First-principles data

An O atom (bonded to 3 In and 1 Ga; 2.95 Å from the defect) at an O vacancy with one H 2.5 Å away (charge -1; as H on metal; the missing O was bonded to 3 In and 1 Ga; the metals nearest to the vacant site are Ga at 1.6 Å, In at 2.1 Å, In at 2.2 Å, In at 2.4 Å and In at 3.6 Å) in amorphous In-Ga-Zn oxide (In:Ga:Zn = 10:1:1) was studied in HSE06 on r²SCAN geometries (remark: such values missed their lab check; a learned potential made the glass; the structure isn't a minimum in HSE06; metals trap two of the electrons, and in HSE06 such forms are almost never as stable as charge +1), where its ¹⁷O quadrupolar coupling constant C_Q equals -2.13 MHz.

An O atom (bonded to 2 In and 1 Ga; 2.73 Å from the defect) at two interstitial H from a split H2 (charge 0; as one H on metal and a hydroxyl; the metals nearest to either H are In at 1.8 Å, Ga at 2.3 Å, In at 2.7 Å, In at 2.7 Å and In at 2.8 Å) in amorphous oxide of In and Ga in the atomic ratio 1:1 was studied in LAK on r²SCAN geometries (remark: such values missed their lab check; a learned potential made the glass; the sign means little, as η is near 1), where its ¹⁷O quadrupolar coupling constant C_Q equals 3.93 MHz.

An O atom (bonded to 2 In and 1 Zn; 3.95 Å from the defect) at interstitial H (charge -1; as a hydroxyl; nearest metals In at 2.6 Å, In at 2.7 Å, Ga at 2.7 Å, In at 2.8 Å and In at 3.0 Å) in a-InGaZnO (In:Ga:Zn = 2:1:2) was studied in HSE06 on r²SCAN geometries (remark: such values missed their lab check; a learned potential made the glass; it may ionize in a larger cell; metals trap two of the electrons, and in HSE06 such forms are almost never as stable as charge +1; includes a lasting rearrangement of the glass), where its ¹⁷O quadrupolar coupling constant C_Q equals 5.06 MHz.

Within HSE06 on r²SCAN geometries, an O atom (bonded to 4 Zn; 3.06 Å from the defect) at interstitial H (charge -1; as H on metal; nearest metals Zn at 1.6 Å, Ga at 2.6 Å, Zn at 2.7 Å, Zn at 3.0 Å and Ga at 3.0 Å) in amorphous oxide of Ga and Zn in the atomic ratio 1:5 (remark: such values missed their lab check; a learned potential made the glass; usually not the lowest form at this charge; includes a lasting rearrangement of the glass) is found to have a ¹⁷O quadrupolar coupling constant C_Q of -1.72 MHz.

An O atom (bonded to 4 Zn at 1.90 to 2.10 Å) in amorphous In-Ga-Zn oxide (In:Ga:Zn = 2:1:3) (defect-free, quenched sample 4) was studied in r²SCAN with semicore states (remark: such values missed their lab check; a learned potential made the glass), where its ¹⁷O quadrupolar coupling constant C_Q equals 4.20 MHz.

An O atom (bonded to 1 Ga and 2 Zn; 2.54 Å from the defect) at an O vacancy holding one H (charge -1; as H on metal; the missing O was bonded to 3 Ga; nearest metals Ga at 1.6 Å, Ga at 1.7 Å, Ga at 2.2 Å, Zn at 3.3 Å and Ga at 3.5 Å) in amorphous Ga-Zn oxide (Ga:Zn = 2:1) was studied in HSE06 on r²SCAN geometries (remark: such values missed their lab check; a learned potential made the glass; metals trap two of the electrons), where its ¹⁷O quadrupolar coupling constant C_Q equals 5.63 MHz.

Within LAK on r²SCAN geometries, an O atom (bonded to 2 Ga and 1 Zn; 2.10 Å from the defect) at an O vacancy holding two H (charge +2; as one H on metal and a hydroxyl; the missing O was bonded to 2 Ga and 1 Zn; nearest metals Ga at 1.8 Å, Ga at 2.1 Å, Zn at 2.5 Å, Ga at 2.9 Å and Ga at 3.1 Å) in amorphous oxide of Ga and Zn in the atomic ratio 5:1 (remark: such values missed their lab check; a learned potential made the glass) is found to have a ¹⁷O quadrupolar coupling constant C_Q of -4.48 MHz.

Within HSE06 on r²SCAN geometries, an O atom (bonded to 2 In, 1 Ga and 1 Zn; 3.48 Å from the defect) at an O vacancy with one H 4.4 Å away (charge +1; as H on metal; the missing O was bonded to 2 Ga and 1 Zn; the metals nearest to the vacant site are Ga at 1.8 Å, Ga at 2.0 Å, Zn at 2.7 Å, Zn at 2.9 Å and Zn at 3.2 Å) in amorphous InGaZnO4 (cooled at 3 K/ps) (remark: such values missed their lab check; a learned potential made the glass; the sign means little, as η is near 1) is found to have a ¹⁷O quadrupolar coupling constant C_Q of 2.27 MHz.

Within LAK on r²SCAN geometries, an O atom (bonded to 3 In; 2.92 Å from the defect) at an O vacancy (charge +2; the missing O was bonded to 3 In and 1 Ga; nearest metals In at 2.4 Å, In at 2.5 Å, Ga at 2.6 Å, In at 2.8 Å and Zn at 3.4 Å) in a-InGaZnO (In:Ga:Zn = 5:1:6) (remark: such values missed their lab check; a learned potential made the glass) is found to have a ¹⁷O quadrupolar coupling constant C_Q of 5.59 MHz.

Within HSE06 on r²SCAN geometries, an O atom (bonded to 3 In; 2.79 Å from the defect) at interstitial H (charge +1; as a hydroxyl; nearest metals In at 2.7 Å, In at 2.7 Å, In at 2.7 Å, In at 3.2 Å and In at 3.8 Å) in amorphous In2O3 (remark: such values missed their lab check; a learned potential made the glass; the structure isn't a minimum in HSE06) is found to have a ¹⁷O quadrupolar coupling constant C_Q of 5.51 MHz.

Within r²SCAN with semicore states, an O atom (bonded to 1 In and 2 Ga at 1.84 to 2.16 Å) in amorphous oxide of In and Ga in the atomic ratio 1:2 (non-defective cell, melt-quench realization 8) (remark: such values missed their lab check; a learned potential made the glass) is found to have a ¹⁷O quadrupolar coupling constant C_Q of 5.50 MHz.

An O atom (bonded to 1 In and 2 Ga; 3.07 Å from the defect) at interstitial H (charge +1; as a hydroxyl; nearest metals Ga at 2.4 Å, Ga at 2.5 Å, Ga at 2.6 Å, Ga at 3.0 Å and Ga at 3.4 Å) in amorphous oxide of In and Ga in the atomic ratio 1:5 was studied in DFT (r2SCAN) (remark: such values missed their lab check; a learned potential made the glass), where its ¹⁷O quadrupolar coupling constant C_Q equals 6.07 MHz and its asymmetry parameter η of the electric field gradient tensor equals 0.73.

An O atom (bonded to 1 Ga and 3 Zn; to 4 Zn without the defect; 2.68 Å from the defect) at an O vacancy with one H 2.2 Å away (charge -1; as H on metal; the missing O was bonded to 1 Ga and 3 Zn; the metals nearest to the vacant site are Ga at 1.5 Å, Zn at 1.7 Å, Zn at 1.8 Å, Zn at 2.0 Å and Ga at 3.3 Å) in amorphous oxide of Ga and Zn in the atomic ratio 1:1 was studied in DFT (r2SCAN) (remark: such values missed their lab check; a learned potential made the glass; metals trap two of the electrons), where its ¹⁷O quadrupolar coupling constant C_Q equals 1.69 MHz and its asymmetry parameter η of the electric field gradient tensor equals 0.08.

Within HSE06 on r²SCAN geometries, an O atom (bonded to 2 In and 1 Zn; 3.60 Å from the defect) at an O vacancy holding one H (charge -1; as H on metal; the missing O was bonded to 2 In, 1 Ga and 1 Zn; nearest metals Zn at 2.0 Å, Ga at 2.1 Å, In at 2.3 Å, In at 2.5 Å and In at 3.2 Å) in a-InGaZnO (In:Ga:Zn = 3:1:1) (remark: such values missed their lab check; a learned potential made the glass; it may ionize in a larger cell; metals trap two of the electrons, and in HSE06 such forms are almost never as stable as charge +1; the sign means little, as η is near 1) is found to have a ¹⁷O quadrupolar coupling constant C_Q of 2.65 MHz.

Within r²SCAN with semicore states, an O atom (bonded to 3 In and 1 Ga at 1.85 to 2.35 Å) in a-InGaZnO (In:Ga:Zn = 3:2:1) (non-defective cell, melt-quench realization 5) (remark: such values missed their lab check; a learned potential made the glass) is found to have a ¹⁷O quadrupolar coupling constant C_Q of -2.72 MHz.

An O atom (bonded to 3 In; 3.08 Å from the defect) at an O vacancy holding two H (charge +2; as one H on metal and a hydroxyl; the missing O was bonded to 2 In and 2 Zn; nearest metals In at 1.9 Å, Zn at 2.1 Å, Zn at 2.2 Å, In at 2.6 Å and Zn at 3.7 Å) in a-InGaZnO (In:Ga:Zn = 5:1:3) was studied in LAK on r²SCAN geometries (remark: such values missed their lab check; a learned potential made the glass), where its ¹⁷O quadrupolar coupling constant C_Q equals 4.76 MHz.